WMo2Se3Te3, neutral selenium antisite on the tellurium site (Se_Te) (next to 2 Mo and 1 W) in a sheet, calculated in a cell of 27 atoms by DFT (LDA) (remark: doubtful) → electron affinity 3.92 eV
Ca2SnTe3 (11-20) surface [P-3m1], d_slab = 4.5 Å by hybrid DFT (HSE06) → electron affinity 2.52 eV
BaSe2S (100) surface [P-421m], d_slab = 3.5 Å by HSE03 → electron affinity 3.18 eV
Sr2CaI6, substitutional selenium on the iodine site (Se_I) (next to 2 Ca and 1 Sr) in a sheet, sublattice concentration 1/18 by DFT (r2SCAN) → electron affinity 5.38 eV
Ag2ClBr [I-42d], (110) surface, 6.4 Å film by DFT (r2SCAN) → electron affinity 4.27 eV
AcZnAsO (101) surface [P4/nmm], d_slab = 7.6 Å by DFT (r2SCAN) → electron affinity 2.93 eV
Be2SnSiP4 (100) surface [I-4], d_slab = 5.2 Å by DFT-PBEsol → electron affinity 4.63 eV
SrNiF4, film, in (010) orientation,, thickness: approx. 7 Å, indexing: ordered cell, substitution: Br for outermost F by HSE12s → electron affinity 2.83 eV
PbFCl-type PbFI, nanosheet, 1 layer thick by MS-PBEl → electron affinity 4.01 eV
GeBi2Se4 [R3m], nanosheet, 1 layer thick by DFT (LDA) (remark: doubtful) → electron affinity 5.01 eV
ordered Cd0.6Hg0.4Te (100) surface [Imm2], d_slab = 9.2 Å by hybrid DFT (HSE06) → electron affinity 3.85 eV
MoSSe, P substituting for S in a sheet, 1 in 12 by hybrid DFT (HSE06) (remark: doubtful) → electron affinity 5.52 eV
BeHg3S4 [I-42m], (100) surface, 11.2 Å film by DFT-PBEsol → electron affinity 5.48 eV
Ba2NiB2O6 (010) surface [C2/m], d_slab = 7.9 Å by AM05 → electron affinity 4.00 eV
ordered Cd0.6Zn0.4S (100) surface [C2], d_slab = 17.9 Å by EV93 → electron affinity 4.20 eV
Mg3S2Se (100) surface [Immm], d_slab = 9.3 Å by hybrid DFT (HSE06) → electron affinity 3.33 eV
RhSbS (001) surface [P213], d_slab = 6.0 Å by mTASK → electron affinity 3.99 eV
YScCu2O4 [P-3m1], (11-20) surface, 6.7 Å film by DFT (LDA) → electron affinity 2.41 eV
In2Ga2BAs5 [I-4m2], (100) surface, 7.9 Å film by TASK → electron affinity 3.97 eV
BaCa3Ge2 [Pmc21], (110) surface, 4.3 Å film by HSE12+SOC → electron affinity 1.94 eV
AlPS4 [C2/m], nanosheet, 1 layer thick by rVV10 → electron affinity 4.34 eV
KAg3Te2 (110) surface [C2/m], d_slab = 8.6 Å by DFT (r2SCAN) → electron affinity 2.97 eV
Na2CrO4 (100) surface [I-42m], d_slab = 5.5 Å by DFT-PBEsol → electron affinity 3.31 eV
RbTl2F7 [Cmmm], (100) surface, 6.9 Å film by DFT (r2SCAN) → electron affinity 6.04 eV